First-principles data

* ordered Sc₀.₅In₀.₅N [R3̄m]: PBE calculated direct band gap 2.304 eV
* beta′-AgCd: MACE-MPA-0 (machine-learned potential) second-order elastic constant C11 63.72 GPa, second-order elastic constant C12 67.85 GPa, second-order elastic constant C44 39.03 GPa
* PbS₄SiZn [R3m], (0001) in-plane biaxial strain of -1%: PBEsol N(E) within ~0.2 eV of E_F 0.237 states/eV per atom
* Hf₃MoN₂ [Amm2], uniaxial strain ε = +3.6% along [001]: PBEsol atomic volume 15 A^3/atom
* Pt6GeSi2 [P-6]: rev-vdW-DF2 ΔH_f -0.5 eV/atom
* ordered Sr₀.₅Ca₀.₅TiO₃ [Cmmm], (001) in-plane biaxial strain of +1%: HSE03 calculated direct band gap 3.372 eV
* SnGe7Te8 [Cm]: r2SCAN+rVV10 calculated direct band gap 0.499 eV
* ordered InGa₀.₅Al₀.₅O₃ [P6̄m2], uniaxial strain ε = +2.25% along [0001]: PBEsol lowest optical phonon frequency at Γ (imaginary shown as negative) 84.29 1/cm, average electronic part of the relative permittivity 4.269, mean long-wavelength refractive index 2.066, refractive index difference n_e − n_o -0.010
* Zn8S4Se3Te [P3m1]: r²SCAN calculated bandgap energy 0.8 eV
* ordered Mg₀.₅Cd₀.₂₅Zn₀.₂₅Te [R3m]: LDA directional harmonic mean hole mass ⟨1/m_h*⟩⁻¹ 0.274 m_0
* ordered Mg₀.₅Hg₀.₅Cl₂, free-standing 2D crystal: HSE06 electron affinity χ 4.3 eV
* AlBN₃Y [Cmcm]: rev-vdW-DF2 density ρ 4.230 g/cc, average nearest-neighbor distance ⟨d_NN⟩ 1.716 Å, lattice parameter a 2.997 Å, lattice constant b 17.74 Å, c-axis lattice parameter 4.983 Å, mean distance d_avg of the 3 nearest atoms from the Y site 2.224 Å